Simulation summary

r2SCAN meta-GGA predicts that a Ga atom (bonded to 4 O; 3.49 Å from the defect) at an O vacancy holding one H (charge +1; as H on metal; the missing O was bonded to 3 Ga; nearest metals Ga at 1.8 Å, Ga at 1.9 Å, Ga at 2.8 Å, Ga at 3.5 Å and Ga at 3.7 Å) in amorphous Ga-Zn-O with Ga:Zn = 2:1 (remark: not checked against measurements; a learned potential made the glass; includes a lasting rearrangement of the glass; without the cell's charged background, about 0.2 eV higher per unit of positive charge; with the core hole its sign may differ) has a Ga 1s BE shift (initial state only) vs. mean Ga BE of the defect-free film of 0.19 eV and a Ga 1s BE shift (initial state only, same atom, defective minus pristine) of -0.18 eV. r2SCAN meta-GGA predicts that a Ga atom (bonded to 4 O; to 5 O without the defect; 2.64 Å from the defect) at an O vacancy with two H 4.0 and 5.8 Å away (charge +2; as one H on metal and a hydroxyl; the missing O was bonded to 3 Ga; the metals nearest to the vacant site are Ga at 2.1 Å, Ga at 2.2 Å, Ga at 2.6 Å, Ga at 2.8 Å and Ga at 3.0 Å) in amorphous In-Ga-O with In:Ga = 1:5 (remark: not checked against measurements; a learned potential made the glass; includes a lasting rearrangement of the glass; without the cell's charged background, about 0.2 eV higher per unit of positive charge; with the core hole its sign may differ) has a Ga 1s BE shift (initial state only) vs. mean Ga BE of the defect-free film of 0.23 eV and a Ga 1s BE shift (initial state only, same atom, defective minus pristine) of 0.13 eV.